Simulation summary

According to LDA, vacancy-compensated Hf-doped zinc-blende ZnO (Hf on 2.08% and vacancies on 2.08% of cation sites) (stress-free, one quasi-random Zn46HfO48 cell) (remark: not checked against measurements) has a lattice constant a of 4.500 Å.

At the r2SCAN+rVV10 level, B3-type GaN with cation-site occupancies of 4.17% Be and 4.17% Zr (stress-free, one quasi-random Ga44Be2Zr2N48 cell) (remark: not checked against measurements) shows a lattice constant a of 4.492 Å.

At the r²SCAN level, AlN in the flat-layer P6_3/mmc-type hexagonal structure (planarity imposed), with Mg on 25% and V on 12.5% of cation sites (stress-free, one quasi-random Al30Mg12V6N48 cell) (remark: not checked against measurements) shows a lattice constant a of 3.364 Å and a lattice constant c of 4.185 Å.

According to r²SCAN, vacancy-compensated Ga-doped Zn0.67Mg0.33O in the layered hexagonal phase, kept flat, with 8.33% Ga and 4.17% vacancies per cation site (stress-free, one quasi-random Zn26Mg16Ga4O48 cell) (remark: not checked against measurements) has a lattice constant a of 3.433 Å and a lattice constant c of 4.344 Å.

According to r²SCAN, wurtzite ZnO with S on 8.33% of the anion sites (stress-free, Zn48O44S4 cell) (remark: not checked against measurements) has a lattice constant a of 3.279 Å and a lattice constant c of 5.294 Å.

At the LDA level, Zn+Sn co-substituted rocksalt AlN (cation-site fractions: 8.33% Zn, 8.33% Sn) (stress-free, one quasi-random Al40Zn4Sn4N48 cell) (remark: not checked against measurements) shows a lattice constant a of 4.092 Å.

According to r2SCAN+rVV10, Zr-site co-substituted SrZrO3 perovskite (1 Mg + 1 W, 8-f.u. cell) (lowest arrangement found, stress-free, space group P-1, pseudocubic axes a ≤ b ≤ c) (remark: not checked against measurements) has a lattice constant a of 4.064 Å, a lattice constant b of 4.068 Å, a lattice constant c of 4.074 Å, a volume per formula unit of 67.35 Å³, a mean bond angle at the anions that join octahedra of 157.9 degrees and a largest deviation of a cell angle from 90° of 0.2 degrees.

According to LDA, AlN in the flat-layer P6_3/mmc-type hexagonal structure (planarity imposed), with Ca on 16.7% and Ti on 16.7% of cation sites (clamped to the wurtzite phase's (0001) plane at -1% biaxial strain, one quasi-random Al32Ca8Ti8N48 cell) (remark: not checked against measurements) has a lattice constant a of 3.197 Å and a lattice constant c of 4.499 Å.

According to r2SCAN+rVV10, cubic (B1) Al0.75Sc0.25N with 2.08% cation-site Be and 2.08% anion-site O substitution (stress-free, one quasi-random Al35Sc12BeN47O cell) (remark: not checked against measurements) has a lattice constant a of 4.169 Å.

According to LDA, rock salt GaN with Mg on 12.5% of the cation sites and Sn on 12.5% of the cation sites (stress-free, one quasi-random Ga36Mg6Sn6N48 cell) (remark: not checked against measurements) has a lattice constant a of 4.251 Å.

According to HSE, polar orthorhombic (Pca21) ZrO2 with Sc on 3.12% of the cation sites and H on 1.56% of the anion sites (stress-free, one quasi-random Zr31ScO63H cell) (remark: not checked against measurements) has a lattice constant a of 5.262 Å, a lattice constant b of 5.055 Å and a lattice constant c of 5.084 Å.